First-principles data

formula & space group & theory & bulk modulus B [GPa] \\
\hline
AuBr$_{2}$CsI & No. 139 & DFT (PBEsol) & 15 \\